chlorine substituting for oxygen in amorphous InGaZnO4 with a low density of 4.75 g/cm³, O site, original bond lengths 1.81 Å (Ga), 2.05 Å (In), 2.21 Å (In), Fermi energy at the CBM, relative to ½Cl2 and ½O2 by HSE06 (relaxed in HSE06) (remark: a learned potential made the glass; not checked against measurements; one site in one model; may include the glass's own relaxation; the ion has left its site, so it's more like an interstitial near a neutral vacancy) -> formation energy (charge -1) 1.03 eV
adatom of molybdenum on (310)-oriented b.c.c. molybdenum, larger simulation cell, 156 sites, ideal bulk termination by PBEsol (remark: not checked against measurements) -> formation energy (against the bulk) 0.31 eV
CHC adsorbed on Ru(0001) precovered with 11.8 F per nm², 1.02 nm² cell by optB88-vdW//rev-vdW-DF2 (remark: the same calculation in rev-vdW-DF2 missed its lab check on clean surfaces) -> formation energy (against CH4(g) and H2(g)) 3.91 eV, change in adsorption energy from the clean surface (positive if weaker) 1.94 eV
carbon adatom on oxygen-precovered iridium (111) (3.9 × 10¹⁴ O atoms/cm²), simulation cell of 1.03 nm² in the surface plane by RPBE//rev-vdW-DF2 (remark: the same calculation in rev-vdW-DF2 missed its lab check on clean surfaces) -> formation energy (against CH4(g) and H2(g)) 2.10 eV, change in adsorption energy from the clean surface (positive if weaker) 0.36 eV
CH3C(C)NH2 adsorbed on Rh(111) by optB88-vdW//rev-vdW-DF2 (remark: the same calculation in rev-vdW-DF2 missed its lab check) -> formation energy (against CH4(g), NH3(g) and H2(g)) 2.06 eV
CH3C(CH)N adsorbate on the Co/Si-terminated CoSi(100) facet by r²SCAN+rVV10//rev-vdW-DF2 (remark: the same calculation in rev-vdW-DF2 missed its lab check; the slab's lower magnetic state isn't used) -> formation energy (against CH4(g), NH3(g) and H2(g)) 3.22 eV
O-site Cl dopant in amorphous InGaZnO (In/Ga/Zn = 1/3/6), oxygen position formerly bound to gallium (1.83 Å) and zinc (1.94, 1.94, 2.40 Å), electron chemical potential at the CBM, atomic references ½Cl2 and ½O2 by DD-PBE0 (remark: a learned potential made the glass; not checked against measurements; one site in one model) -> formation energy (charge +1) 2.82 eV